{"formula": "L11 NiCu", "xc": "MACE-MPA-0 (machine-learned potential)", "volume [Å3/atom]": 11.4}
{"formula": "SnGeO2", "sg": "P4/nmm, no. 129", "xc": "r²SCAN+rVV10", "volume [Å3/atom]": 15.4}